DFT results

Ir(111)-(2×2)-O (θ = 1/4, fcc sites), C atom (in C6H19N3Si; bonded to 3 H and N; one of 6 alike) of reacted SiH(NMe2)3 (rearranged), at a coverage of 0.98/nm² by r2SCAN ΔSCF on r2SCAN+rVV10 geometries (remark: its lab check passed, but had no case like this; other products may be lower) -> binding energy E_b of the carbon 1s level with respect to the Fermi energy after calibration to one experimental line 285.61 eV
F–Si(100)(2×1) with one Si–F bond per dimer atom, C atom (in C5H5N; bonded to H, C and N) of reacted pyridine (inserted into a surface Si-Si bond), at a coverage of 0.85/nm² by r2SCAN ΔSCF on r2SCAN+rVV10 geometries (remark: other products may be lower) -> C 1s XPS binding energy referred to the vacuum level of the surface before adsorption and calibrated to a single measured peak 290.94 eV